Computed values

## non-crystalline InGaZnO₄ formed by cooling at 3 kelvin per picosecond, Ga atom (bonded to 5 O; 3.39 Å from the defect) at an O vacancy (charge +2; the missing O was bonded to 3 In; nearest metals In at 2.2 Å, In at 2.3 Å, In at 2.4 Å, Zn at 2.8 Å and Ga at 3.4 Å)
r2SCAN results
remark: not checked against measurements; a learned potential made the glass; includes a lasting rearrangement of the glass; without the cell's charged background, about 0.2 eV higher per unit of positive charge; with the core hole its sign may differ
initial-state Ga 1s core-level binding energy shift relative to the Ga average in the defect-free film: 0.34 eV
Ga 1s binding energy shift without final-state effects, relative to the same atom in the absence of the defect: 0.11 eV

## amorphous Al₂O₃ with a surface OH density of 7.2 nm⁻², Cl atom (no bond to the surface; accepting 2 H bonds from O) of reacted Si(nPr)Cl3 (split into C3H7Cl2Si (on O) and Cl (with no bond to the surface)), θ = 0.90 nm⁻²
PBEsol ΔSCF on r2SCAN+rVV10 geometries results
remark: not checked against measurements; one small patch, and a learned potential made the glass; the surface is metastable, as it has a lower form; other products may be lower
core-level Cl 2p3/2 binding-energy shift (relative to Cl bonded to Si in gaseous Si(nPr)Cl3): -3.16 eV

## heavily doped β-Ga₂O₃ (C2/m) in which F occupies 1.11% of the O positions (N_F = 6.3×10²⁰ cm⁻³), periodic array of neutral dopants, site beside 3 Ga (1 of them tetrahedral), at the undoped r2SCAN lattice, site symmetry m
r2SCAN results
remark: not checked against measurements; another form is close in energy, and other methods may prefer it
lattice strain along a if the cell were freed: 0.132 %
lattice strain along b if the cell were freed: 0.180 %
lattice strain normal to a and b if the cell were freed: 0.184 %
linear lattice dilation per unit dopant density: 2.61 Å^3
theoretical strain-induced band-gap shift (dopant lattice strain only): -0.040 eV

## O vacancy near the interface of Hf₀.₅Zr₀.₅O₂/SiO₂ on Si(001), 2.3 Å into the amorphous SiO2 from interface 3, the second interface of SiO2 with Hf0.5Zr0.5O2, at a site bonded to 2 Si
TASK results
remark: one site in one model; shallow levels aren't counted
stable defect charge state q from VBM to CBM of Si: 0.00 e

## an O vacancy in a stack of amorphous Al2O3 between TiN(001) electrodes, 5.4 Å from the electrode's outer plane at interface 1, in the amorphous Al2O3, at a site bonded to 3 Al, 8.6×10¹³ per cm²
LAK results
remark: one site in one model
charge state q(EF = EF,electrode): 0.00 e
electron transfer to the electrode from the defect (QTAIM/Bader), number of electrons: -0.03

## CF₂(ads) on a-SiO₂, Si-CH₃ site density 4.1 /nm², coverage 0.69 per nm², reacted: CHF2 (with H from the surface, on C)
r2SCAN+rVV10 results
remark: not checked against measurements; one small patch, and a learned potential made the glass; other products may be lower
energy change on reactive adsorption of the gas-phase molecule (negative if exothermic): -2.80 eV

## wurtzite ZnO, vanadium at the Zn position, charge state +3, free-carrier scattering neglected, defect concentration 1 × 10²⁰ cm⁻³
HSE06 (partly with r2SCAN force constants) + T-matrix and Boltzmann transport results
remark: the same calculation in r2SCAN missed its lab check on dopants that give free carriers; the defect's scattering is probably a little low
κ_lat perpendicular to c at 300 K: 27.7 W/(m K)
κph(300 K) along c: 27.6 W/(m K)

## gaseous NiCl2(NHMe2)⁺, quartet, in loosely held pieces, cation of: dichloro(dimethylamine)nickel
ωB97X-D3(BJ) results
remark: a ground state's spin is unsure
zero-point vibrational energy: 2.555 eV

## the gas-phase reaction Ir(C5Me5)(chd) + NH3 → Ir(NH2)(chd) + C5Me5H, chd: 1,3-cyclohexadiene
r2SCAN-D4//PBE0-D3(BJ) results
remark: not checked against measurements
ΔH_rxn at 298 K: 184.2 kJ mol⁻¹

## oxygen vacancy near the Al₂O₃/Al₀.₂₅Ga₀.₇₅N(0001) interface, a-Al₂O₃/Al₀.₂₅Ga₀.₇₅N(000-1) N-face, interface 2, 2.9 Å into the a-Al₂O₃, site bonded to 3 Al
HSE06 results
remark: one site in one model; includes a wider rearrangement of the stack; a lower structure may be missing; this method missed its lab check
Hubbard U of the defect level, U_eff, with q = +1 as the middle charge state: -0.77 eV

## bare Cu(111), reaction Ru(tmm)(CO)3 → Ru(CO)3* + tmm* (Ru(tmm)(CO)3 = tricarbonyl(trimethylenemethane)ruthenium) at a full inhibitor layer of hexanethiol (bound by HexSH → C6H13S* + ½ H2; 6.1 per nm²), less one molecule per cell,, 1.48 nm² cell, gas at 10 Pa
transition-state theory on optB88-vdW//r2SCAN+rVV10 results
remark: not checked against measurements; a surface atom is drawn up, over an unknown barrier; from a constrained structure, not a true saddle; the final products' energy is unknown; with estimated vibrations
log10 of the net turnover frequency in s⁻¹ at 150 °C, neglecting competing reactions: -40.3
log10 of the net turnover frequency in s⁻¹ at 250 °C, neglecting competing reactions: -32.6
log10 of the net turnover frequency in s⁻¹ at 350 °C, neglecting competing reactions: -27.4

## 4H-SiC (P6₃mc), Pt at an interstitial site, most stable configuration of each charge state
r2SCAN results
remark: not checked against measurements
relaxation volume in charge state 0: 22.3 Å^3
dE_f/dε for biaxial strain in the (001) plane, tension positive, q = 0: -703 meV/%
strain sensitivity of the defect formation energy under [100] uniaxial tensile stress, signed minimum over orientations (q = 0): -358 meV/%
strain derivative of the defect formation energy for uniaxial stress along [100] (tensile strain positive), charge state 0, maximum over defect orientations: -204 meV/%

## pristine GaN(10-10), O atom (in C2H3O2; bonded to C, and to Ga of the surface; one of 2 alike) of reacted acetic acid (split into C2H3O2 (on Ga) and H (on N)), θ = 1.01 nm⁻²
HSE06 ΔSCF on r2SCAN+rVV10 geometries results
remark: not checked against measurements; other products may be lower
chemical shift ΔEb of the oxygen 1s binding energy relative to oxygen bonded to carbon in AcOH vapour: -0.73 eV

## water attack facilitated by NH₃(aq) on the SiN_x model cluster Si(NH₂)₂(OH)-NHSiH₃ with rupture of the Si–N bond, 3 additional explicit water molecules, 1 M etchant, associative mechanism
ωB97M-V/C-PCM//B3LYP-D4 results
remark: this method missed its lab check; the change with temperature is unreliable; ωB97M-V's Si-N barriers are far below those from measured etch rates
log10 of the pseudo-first-order Eyring rate constant per bond in s⁻¹ at 80 °C and 1 mol/L etchant: 0.8

## elementary step cyclo-CH(SiCl)CHCHCHCH* → (Cp)* + SiCl* on the Si termination of MnP-type RhSi(011) (lattice parameters b < a < c)
optB88-vdW//rev-vdW-DF2 results
remark: the same calculation in rev-vdW-DF2 missed its lab check
forward activation barrier from the adsorbed reactant: 0.74 eV

## [MnCl(H₂O)₅]+ (solvent: water), total spin 5/2 in an octahedral environment
B3LYP-D4/C-PCM with no outer waters results
maximum harmonic vibrational wavenumber: 3834 1/cm

## gas-phase reaction RuO4 + B(OH)(OSiH3)2 → RuO3(OB(OSiH3)2)(OH), second reactant: a molecular model of boron's hydroxyl; surface modeled: silica
PW6B95-D3(BJ)//ωB97X-D3(BJ) results
remark: not checked against measurements
enthalpic barrier at 298 K from infinitely separated reactants along the singlet reaction path: 123.8 kJ mol⁻¹

## intrinsic stacking fault (ISF) on (111) in random fcc Al₀.₉₁₇Si₀.₀₈₃, unsegregated
PBEsol on r2SCAN geometries results
remark: the same calculation in r2SCAN missed its lab check
fault energy γ: 101 mJ/m²

## unpassivated clean InP(110) surface, reaction GaCH3(g) → GaCH3* (adsorption of a growth species), 1.47 nm² supercell
r2SCAN+rVV10 results
remark: not checked against measurements
energy of the adsorbed system relative to the separated surface and adsorbate: -1.90 eV

## decomposition of surface-bound SiHCl₂ to SiCl₂* and H* on Ru/Si-terminated CsCl-type RuSi (110)
rev-vdW-DF2 results
d(Si–H) at the transition state for the bond being cleaved: 3.47 Å
TS imaginary mode frequency with a frozen slab (absolute value): 465 1/cm
transition-state net Bader charge of the adsorbate: -0.03 e
ΔE_ZPE‡ for the forward reaction: -0.08 eV

## CO₂(ads) → CO(ads) + O(ads) on Mo(110) with a preadsorbed CO density of 7.1 nm⁻², supercell area of 1.12 nm²
optB88-vdW//rev-vdW-DF2 results
remark: the same calculation in rev-vdW-DF2 missed its lab check on clean surfaces' barriers; no saddle, as the path falls straight to the products
Ea along the proposed path (from the adsorbed reactant): 0.06 eV
energy of the highest point on the proposed reaction path with respect to the isolated adsorbed products: 1.62 eV

## SiCl₂F on Si-terminated Mo₃Si(110)
r2SCAN+rVV10//rev-vdW-DF2 results
remark: the same calculation in rev-vdW-DF2 missed its lab check
ΔE_form (ref. HF(g), SiH₄(g), HCl(g), H₂(g)): -4.18 eV

## dissociative electron attachment to gas-phase NH₂Br yielding NH₂⁻ + Br
B2GP-PLYP-D3(BJ)//ωB97X-D3(BJ) results
remark: not checked against measurements
thermochemical threshold Eth(0 K): 1.39 eV

## manganese-containing Σ = 5 (001) twist boundary in face-centred cubic Rh, substitutional (Rh replaced), solute loading 1.38 atoms per nm²
LDA + Landauer transport results
remark: the same calculation in r2SCAN missed its lab check on pure metals' clean boundaries; what a magnetic solute adds depends strongly on the functional; may not be converged
spin-up specific resistance: 0.881 fΩ m²
specific resistance, ↓ spin channel only: 0.934 fΩ m²

## product-side complex on the gas-phase ligand-exchange pathway from VOCl₃ + AlH₃ to VH(O)Cl₂ + AlH₂Cl, S = 0
PBE0-D3(BJ)//ωB97X-D3(BJ) results
remark: not checked against measurements
ΔH_298 with respect to the isolated reactants: -164.6 kJ mol⁻¹

## the reaction Ti(NH2)I2* + H* → Ti(NH2)I* + HI* on N/Ti-terminated TiN(100)
rev-vdW-DF2 results
remark: this method puts whole depositions too far uphill
surface reaction energy ΔE, each adsorbate in its own cell: 1.82 eV

## In- and Ta-codoped o-HfO₂ (Pca2₁), In at 12.5% and Ta at 12.5% of the cation sublattice, zero external stress, one Hf₂₄In₄Ta₄O₆₄ SQS supercell, one domain, index 1 for the long axis and 3 for the polar axis, pointing along P relative to fluorite
r2SCAN results
remark: not checked against measurements
d33: -1.9 pm/V
d31: -7.6 pm/V
d32: -1.0 pm/V
d15: -5.2 pm/V
d24: 6.3 pm/V
d33,f with in-plane substrate clamping, along c: -3.91 pm/V

## the aqueous cleavage of the Ge-H bond of GeH3-H by OH⁻, 3 further explicit waters, etchant at 1 mol/L, associative path
PBE0-D3(BJ)/SMD//B3LYP-D4 results
remark: this method missed its lab check; in ωB97M-V/SMD it lies below a neighboring minimum, so is no barrier from that side
ΔG of TS1 for Ge-O bond formation at 25 °C with respect to the separate reactants: 104.2 kJ mol⁻¹

## the gas-phase protolysis WF6 + CH3OH → W(CH3O)F5 + HF
CCSD(T)//ωB97X-D3(BJ) results
remark: the same calculation in ωB97M-V missed its lab check on activation energies; its basis overbinds saddles with such heavy atoms, so the barrier is probably too low
enthalpic barrier at 298 K from infinitely separated reactants along the singlet reaction path: 48.2 kJ mol⁻¹

## YNiP (P6₃/mmc), r2SCAN lattice parameters and atomic positions
PBEsol + Boltzmann transport with a constant relaxation time results
remark: the same calculation in r2SCAN missed its lab check on Hall coefficients for a constant mean free path
weak-field ordinary Hall coefficient at 295 K with the magnetic field along the a axis: -0.983 ×10⁻¹⁰ m³/C
low-field ordinary Hall coeff. (295 K, B ∥ c, n-type negative): 8.38 ×10⁻¹⁰ m³/C
direction-averaged ordinary low-field Hall coefficient RH at 295 K (negative for electrons): 2.14 ×10⁻¹⁰ m³/C

## LiTaO₃ (R3c), LiNbO₃ structure, strained along the (11-20) normal, in-plane lattice vectors fixed
PBEsol results
true tensile stress at 1.2% strain: 2.75 GPa
true tensile stress at 3% strain: 6.47 GPa
true tensile stress at 6% strain: 11.0 GPa
true tensile stress at 7.5% strain: 12.0 GPa
true tensile stress at 9% strain: 12.0 GPa
true tensile stress at 12% strain: 11.9 GPa

## the aqueous cleavage of the Si-Ge bond of SiH2(OH)-GeH3 (a cluster model of SiGe) by water, 3 further explicit waters, in pure water, associative path
r2SCAN-D4/SMD//B3LYP-D4 results
remark: this method missed its lab check; the change with temperature is unreliable; ωB97M-V's barriers for Ge and SiGe are far above those from measured etch rates
log10(k_Eyring/s⁻¹) per bond at 80 °C in pure water: -0.1
log10(k_Eyring/s⁻¹) per bond at 160 °C in pure water: 0.8